Computed values

r2SCAN meta-GGA predicts that monoclinic CdSnGeO₅ in #15 has a nearest neighbours (Ge–O) of 1.75 Å, a nearest neighbours (Sn–O) of 2.00 Å and a nearest neighbours (Cd–O) of 2.18 Å. r2SCAN meta-GGA predicts that Gd3Cu4Sn4 in Immm has a nearest neighbours (Cu–Cu) of 2.56 Å, a nearest neighbours (Cu–Sn) of 2.62 Å and a nearest neighbours (Gd–Sn) of 3.05 Å. r2SCAN meta-GGA gives tetragonal Ba₃OsO₇ in #127 a nearest neighbours (Os–O) of 1.85 Å and a nearest neighbours (Ba–O) of 2.68 Å. r2SCAN meta-GGA gives orthorhombic SrPt₂In₅ in #71 a nearest neighbours (Pt–In) of 2.63 Å and a nearest neighbours (Sr–Pt) of 3.50 Å. r2SCAN+rVV10 predicts that tetragonal C₉H₂₀Br₄ClN in #82 has a nearest neighbours (C–H) of 1.09 Å, a nearest neighbours (C–N) of 1.51 Å, a nearest neighbours (C–Br) of 1.97 Å and a nearest neighbours (H–Cl) of 2.91 Å. r2SCAN meta-GGA gives monoclinic BaAl₂Ge₂O₈ in #14 a nearest neighbours (Al–O) of 1.73 Å, a nearest neighbours (Ge–O) of 1.73 Å and a nearest neighbours (Ba–O) of 2.75 Å. r2SCAN meta-GGA gives tetragonal BaIr₄In₂Sn₄ in #121 a nearest neighbours (Ir–Sn) of 2.58 Å, a nearest neighbours (Ir–In) of 2.80 Å and a nearest neighbours (Ba–Sn) of 3.44 Å. r2SCAN meta-GGA gives orthorhombic VMoPt₄ in #47 a nearest neighbours (Pt–Pt) of 2.68 Å, a nearest neighbours (V–Pt) of 2.74 Å and a nearest neighbours (Mo–Mo) of 2.75 Å. r2SCAN meta-GGA predicts that Y2MgS3 in I4/mmm has a nearest neighbours (Mg–S) of 2.58 Å and a nearest neighbours (Y–S) of 2.73 Å. r2SCAN meta-GGA gives monoclinic LiSr₃BiO₆ in #15 a nearest neighbours (Bi–O) of 2.10 Å, a nearest neighbours (Li–O) of 2.23 Å and a nearest neighbours (Sr–O) of 2.45 Å. r2SCAN+rVV10 predicts that tetragonal InAs in #136 has a nearest neighbours (In–As) of 2.61 Å. r2SCAN meta-GGA predicts that tetragonal Mn₃P₂ in #115 has a nearest neighbours (Mn–P) of 2.39 Å. r2SCAN meta-GGA predicts that tetragonal LaAgAuGe₂ in #119 has a nearest neighbours (Ge–Ge) of 2.46 Å, a nearest neighbours (Ag–Ge) of 2.64 Å, a nearest neighbours (Au–Ge) of 2.64 Å and a nearest neighbours (La–Ge) of 3.34 Å. r2SCAN+rVV10 predicts that triclinic C₂H₁₀ClFeN₆O₃S₂ in #2 has a nearest neighbours (O–H) of 0.97 Å, a nearest neighbours (N–H) of 1.01 Å, a nearest neighbours (O–N) of 1.16 Å, a nearest neighbours (C–N) of 1.32 Å, a nearest neighbours (Fe–N) of 1.66 Å and a nearest neighbours (C–S) of 1.74 Å. r2SCAN meta-GGA predicts that Zr3TaGa2 in Fmm2 has a nearest neighbours (Ga–Ga) of 2.66 Å, a nearest neighbours (Ta–Ga) of 2.80 Å and a nearest neighbours (Zr–Ga) of 2.82 Å. r2SCAN meta-GGA gives triclinic Li₆Pb₂O₇ in #2 a nearest neighbours (Li–O) of 1.88 Å and a nearest neighbours (Pb–O) of 2.08 Å.